crystal	functional	ΔS_rxn at 298 K and 1 bar [J/(mol K)]	ΣZPE(products) − ΣZPE(reactants) [kJ/mol]
homogeneous gas reaction SnCl4 + SiCl2 → Sn(SiCl3)Cl3 (bond insertion)	ωB97X-D3(BJ)	-162.1	6.0